DFT results

cubic GeS2 (space group Pa-3)
functional: r2SCAN meta-GGA
mean density of states in a window of roughly ±0.4 eV centred on EF: 0.345 states/eV per atom

μ-Nb7Co6, uniaxially strained by -1% along [0001]
functional: MS2
mean density of states in a window of roughly ±0.4 eV centred on EF: 0.938 states/eV per atom

Sn7Se6Te (space group C2/m), on the lattice of Ge7Se6Te
functional: DFT (PBEsol)
mean density of states in a window of roughly ±0.4 eV centred on EF: 0.165 states/eV per atom

monoclinic platinum palladium nickel silicide Pt3Pd4NiSi8 (space group Pm), at 12 gigapascals
functional: DFT (PBE)
mean density of states in a window of roughly ±0.4 eV centred on EF: 0.243 states/eV per atom

trigonal HfNb5CN5 (space group P3m1), at 12 gigapascals
functional: r2SCAN meta-GGA
mean density of states in a window of roughly ±0.4 eV centred on EF: 0.381 states/eV per atom

Ti3Mo3C2N4 (space group P-3m1)
functional: DFT (PBE)
mean density of states in a window of roughly ±0.4 eV centred on EF: 0.461 states/eV per atom

monoclinic vanadium ruthenium niobium oxide VRu2NbO8 (space group Pm), at the lattice parameters of VTa2NbO8
functional: r2SCAN meta-GGA
remark: doubtful: the average over energy may be far from the value at the Fermi level itself, and can even change the other way
mean density of states in a window of roughly ±0.4 eV centred on EF: 0.376 states/eV per atom

trigonal hafnium tungsten aluminum carbide Hf3W3Al2C4 (space group P3m1)
functional: DFT (PBE)
mean density of states in a window of roughly ±0.4 eV centred on EF: 0.370 states/eV per atom

hexagonal titanium aluminum carbide Ti3Al3C5 (space group P63/mmc), +1% (0001) biaxial strain
functional: r2SCAN meta-GGA
mean density of states in a window of roughly ±0.4 eV centred on EF: 0.126 states/eV per atom
E(ε) − E(0): 3.484 meV atom⁻¹
mean in-plane normal stress in the tension-positive convention: 5.251 GPa

tetragonal zirconium nickel arsenide ZrNi4As2 (space group P42/mnm), -1% (001) biaxial strain
functional: DFT (PBEsol)
mean density of states in a window of roughly ±0.4 eV centred on EF: 0.704 states/eV per atom
E(ε) − E(0): 2.189 meV atom⁻¹
mean in-plane normal stress in the tension-positive convention: -2.718 GPa

hexagonal tantalum vanadium nitride Ta5VN6 (space group P-6), uniaxially strained by +0.5% along [1-100]
functional: rev-vdW-DF2
mean density of states in a window of roughly ±0.4 eV centred on EF: 0.176 states/eV per atom

orthorhombic intermetallic Sr2Pt5Zn5 (space group Amm2)
functional: DFT (PBE)
mean density of states in a window of roughly ±0.4 eV centred on EF: 0.384 states/eV per atom

tetragonal intermetallic NaEuZn2 (space group P4/mmm)
functional: WC
mean density of states in a window of roughly ±0.4 eV centred on EF: 1.065 states/eV per atom
largest on-site spin moment: 6.750 μB

monoclinic In4Al2N5P (space group Cm), (001) biaxial strain, ε∥ = +3.6%, ε⊥ = 0
functional: DFT (PBEsol)
mean density of states in a window of roughly ±0.4 eV centred on EF: 0.062 states/eV per atom
E(ε) − E(0): 33.67 meV atom⁻¹
mean in-plane normal stress in the tension-positive convention: 9.407 GPa

TaNbW2Se8 (space group Pmm2)
functional: GFN1-xTB (tight binding)
mean density of states in a window of roughly ±0.4 eV centred on EF: 0.470 states/eV per atom
shear modulus (VRH average): 25.20 GPa
VRH Young's modulus: 65.57 GPa
Poisson's ratio (Voigt–Reuss–Hill average): 0.301

orthorhombic tungsten vanadium oxide WVO4 (space group Cmmm), treated as non-magnetic
functional: r2SCAN meta-GGA
mean density of states in a window of roughly ±0.4 eV centred on EF: 0.609 states/eV per atom

tetragonal intermetallic Mg3Ag13 (space group P4mm), -2% (001) biaxial strain
functional: DFT (PBEsol)
remark: doubtful
mean density of states in a window of roughly ±0.4 eV centred on EF: 0.253 states/eV per atom
E(ε) − E(0): 5.217 meV atom⁻¹

Ti3AlC2 (space group P63/mmc), +0.75% biaxial strain in the (0001) plane
functional: DFT (PBEsol)
mean density of states in a window of roughly ±0.4 eV centred on EF: 0.324 states/eV per atom
E(ε) − E(0): 1.749 meV atom⁻¹
mean in-plane normal stress in the tension-positive convention: 3.039 GPa

cubic titanium aluminum selenide Ti2AlSe4 (space group Fd-3m), at 9 gigapascals
functional: DFT (PBE)
mean density of states in a window of roughly ±0.4 eV centred on EF: 0.706 states/eV per atom
spin polarization near EF: 8.10 %

orthorhombic intermetallic IrCo2 (space group Immm)
functional: rSCAN
mean density of states in a window of roughly ±0.4 eV centred on EF: 1.184 states/eV per atom
largest on-site spin moment: 1.924 μB

orthorhombic molybdenum vanadium rhenium sulfide Mo2VReS8 (space group Pmm2), -1.2% (010) biaxial strain
functional: PBE+D3(BJ)
mean density of states in a window of roughly ±0.4 eV centred on EF: 0.398 states/eV per atom
E(ε) − E(0): 3.654 meV atom⁻¹
mean in-plane normal stress in the tension-positive convention: -2.780 GPa

orthorhombic ordered CoSn0.5Si0.5 (space group Imm2)
functional: DFT (PBE)
mean density of states in a window of roughly ±0.4 eV centred on EF: 0.662 states/eV per atom

Al4ZrC4 (space group P-3m1), +2% uniaxial strain along [1-100]
functional: r2SCAN+SOC
mean density of states in a window of roughly ±0.4 eV centred on EF: 0.103 states/eV per atom

trigonal titanium niobium aluminum carbide TiNb3Al2C2 (space group P-3m1), -1% (0001) biaxial strain
functional: DFT (PBE)
mean density of states in a window of roughly ±0.4 eV centred on EF: 0.362 states/eV per atom
E(ε) − E(0): 3.325 meV atom⁻¹
mean in-plane normal stress in the tension-positive convention: -3.530 GPa